According to a learned potential, in random cells that it relaxed and DFT didn't, Pd2PbSn3 (R3m) (pair: Pb Sn) has a chemical ordering energy predicted by a machine learning interatomic potential of -3 meV atom⁻¹.